First-principles data

Formula  Symmetry  System  experiment  Theory  Result
Ni3Zn22  C2/m  -  -  DFT-r2SCAN  minimum Ni–Zn interatomic distance 2.45 Å; NN Zn–Zn separation 2.48 Å
Tl<sub>3</sub>PaI<sub>2</sub>Cl<sub>6</sub>  C2/m, monoclinic  -  -  r²SCAN+rVV10  principal EFG component V<sub>zz</sub> at the I site 8.50 ×10²¹ V/m²; EFG asymmetry (I) 0.24; I quadrupolar coupling magnitude 141 MHz; highest I NQR frequency 42.0 MHz
Bi4Mn6O19  I23  -  -  r²SCAN+U  average volume of bismuth atoms by Bader partitioning 16.5 Å^3; average volume of manganese atoms by Bader partitioning 6.4 Å^3; average volume of oxygen atoms by Bader partitioning 11.6 Å^3
CaErInCl<sub>6</sub>  P-31c, trigonal  -  -  r²SCAN+rVV10  minimum Er–Cl interatomic distance 2.61 Å; minimum Ca–Cl interatomic distance 2.73 Å; minimum In–Cl interatomic distance 3.14 Å
Ca<sub>3</sub>Pd<sub>4</sub>Sn<sub>2</sub>P<sub>2</sub>  P-3m1, trigonal  119Sn Mössbauer spectrum  -  DFT-r2SCAN  tin isomer shift referenced to SnO<sub>2</sub> or CaSnO<sub>3</sub> 1.96 mm/s; quadrupole splitting (QS) at the Sn site 0.33 mm/s; principal EFG component V<sub>zz</sub> at the Sn site -4.03 ×10²¹ V/m²; EFG asymmetry (Sn) 0.00
Sn6TaOF15  Cc  -  -  DFT-r2SCAN  energy above the hull (EAH) 0.0 meV atom⁻¹; E<sub>coh</sub> 4.52 eV per atom; density 4.83 g/cm³; energy of formation including the spin-orbit interaction -2.620 eV per atom
Ni<sub>6</sub>BAs<sub>2</sub>  P-62m, hexagonal  -  -  DFT-r2SCAN  unscreened plasma frequency 3.67 eV; Fermi velocity v<sub>F</sub> (rms) 4.71 ×10⁵ m/s; ρ<sub>0</sub> × λ 18.2 ×10⁻¹⁶ Ω m²; smallest intraband plasma frequency 2.89 eV; plasma frequency along the direction where it is highest 4.00 eV; resistivity–mean free path product along the best axis 15.0 ×10⁻¹⁶ Ω m²
V8AlGe2  C2/m  -  -  DFT-r2SCAN  3d orbital population per V atom (occupied states) 4.0; occupied V 3d band centre relative to E<sub>F</sub> -1.64 eV; 3p orbital population per Al atom (occupied states) 2.5; occupied Al 3p band centre relative to E<sub>F</sub> -2.93 eV; 4s orbital population per Ge atom (occupied states) 1.4; occupied Ge 4s band centre relative to E<sub>F</sub> -9.67 eV
HfZr<sub>2</sub>In  P4/mmm, tetragonal  -  -  DFT-r2SCAN  absorption cross section per unit volume of a small sphere in water from 400 to 700 nm 14 μm²/μm³; absorption cross section per unit volume of a small sphere in water from 700 to 1350 nm 4.8 μm²/μm³
Ca<sub>2</sub>In<sub>5</sub>Sn  Pbam, orthorhombic  -  -  DFT-r2SCAN  minimum Ca–Sn interatomic distance 3.26 Å; NN In–In separation 3.28 Å
C<sub>11</sub>H<sub>12</sub>ClNO<sub>4</sub>  P-1, triclinic  -  -  r²SCAN+rVV10  energy offset between the first and second valence bands 0.03 eV
CuSO<sub>4</sub>·3H<sub>2</sub>O  Cc, monoclinic  -  density 2.66 g/cm³ (monoclinic)  r²SCAN+U  energy above the hull (EAH) 0.0 meV atom⁻¹; density 2.69 g/cm³